{"compound": "corundum (aluminium oxide)", "system": "substitutional hafnium on the aluminum site paired with substitutional zinc on the aluminum site, charge +1, spin 1/2, about C1 symmetry, nucleus: Al with 6 O at 1.83 to 1.99 Å, 1.95 Å from the atom with the most spin", "method": "DD-PBE0 on HSE06 geometries", "remark": "HSE06, which gave the structure, may spread the hole too far", "quadrupole coupling eQVzz/h of ²⁷Al [MHz]": 3.09, "net spin on the atom (in its Voronoi cell) [electrons]": -0.004}